Computed values

At the r2SCAN+D3(BJ) level, a (001) slab of Ca2FN (No. 227) (9.9 Å film) shows an electron affinity of 1.34 eV.
At the PBE0@PBE level, the (11-20) surface of Ga3AlAs4 (P3m1) (6.0 Å film) shows a calculated minimum direct band gap of 2.247 eV. Experimentally, Ga0.75Al0.25As (alloy, F-43m) has a band gap of 1.81 eV (film, 300 K, direct, reflectivity).
According to r2SCAN+rVV10, an isolated sheet of Mg3O8Sn5 (No. 35) (1 layer) has a calculated minimum direct band gap of 2.329 eV.
According to DFT (PBEsol), Rh substituting for Si in ThSi2-type YSi2 (I41/amd) (1 in 20) has a mean density of states in a window of roughly ±0.4 eV centred on EF of 0.412 states/eV per atom.
According to DFT (LDA), the neutral point defect V_N in As4Ga4InN (No. 160) (40-atom cell, from the pure elements) (remark: doubtful: it includes the strain energy of another functional's geometry) has a formation enthalpy of 1.29 eV.
According to DFT (PBEsol), ordered Cd0.25Zn0.75O (No. 121) (remark: doubtful: the gap is so narrow that the bands may be inverted) has an electron band mass of 0.05 mₑ.
At the hybrid DFT (HSE06) level, Rb2AgAuH6 (I4/mmm) shows a formation energy of -0.12 eV per atom.
According to HISS, a (0001) slab of Cu3Ga3Rh (No. 176) (10.3 Å film) has a work function φ of 4.75 eV.
According to DFT (PBEsol), the point defect Ag_Ni in Au6MgNi (No. 123) (1 in 4) has a substitution energy of -0.54 eV.
According to hybrid DFT (HSE06), a (100) slab of HfNiRhZn (No. 119) (10.1 Å film) has a mean density of states in a window of roughly ±0.2 eV centred on EF of 0.403 states/eV per atom.
According to mBJ, O1-NiO2 (No. 164) has a calculated largest gap near EF of 2.374 eV and a calculated occupied-unoccupied gap of 2.374 eV.
According to DFT (PBEsol), the neutral point defect V_Ga (site 1 of 2) in ordered In0.25Ga0.5Al0.25P (No. 156) (32-atom cell, from the pure elements) (remark: doubtful) has a formation enthalpy of 4.20 eV.
At the HISS level, a (11-20) slab of As2HgK2Na2 (No. 166) (5.3 Å film) shows an ionisation energy of 3.33 eV.
At the MACE-MPA-0 (machine-learned potential) level, As2AuLaZn (No. 156) shows a softest optical mode frequency at q = 0 (negative if unstable) of 46.47 1/cm.
According to hybrid DFT (HSE06), a (11-20) slab of LiSe2V (No. 160) (13.4 Å film) has a calculated minimum direct band gap of 1.022 eV.
According to DFT (r2SCAN), Ag substituting for V in C15 TaV2 (Fd-3m) (1 in 16) has a mean density of states in a window of roughly ±0.4 eV centred on EF of 0.785 states/eV per atom.
According to hybrid DFT (HSE06), a (10-10) slab of PdSc6Si2 (No. 189) (12.6 Å film) has a calculated band gap of 0.00 eV.
At the DFT (PBEsol) level, Au2BaP4 (No. 70) shows a calculated band gap of 0.19 eV.
According to DFT (r2SCAN), the point defect Te_As (site 3 of 4) in As4Ga6PSb (No. 25) (1 in 8) (remark: doubtful) has a substitution energy of 1.14 eV.
According to DFT (LDA), the point defect Ge_Sn in MgPbS3Sn (No. 156) (1 in 4) has a substitution energy of 0.37 eV.
At the MACE-MPA-0 (machine-learned potential) level, the point defect Cu_Ag (site 2 of 2) in AgCdKSe2 (No. 2) (1 in 6) shows a substitution energy of 0.00 eV.
At the DFT (PBEsol) level, Nb3Ni (No. 223) shows a volume per atom of 15.9 Å3/atom.
At the BEEF-vdW level, ordered ZnS0.8Se0.2 (No. 82) (remark: doubtful: it includes the strain energy of another functional's geometry) shows a formation energy of -0.84 eV per atom.
According to DFT (r2SCAN), the point defect Ge_P (site 3 of 3) in ordered In0.6Al0.4P0.6Sb0.4 (No. 8) (1 in 9) has a substitution energy of 1.53 eV.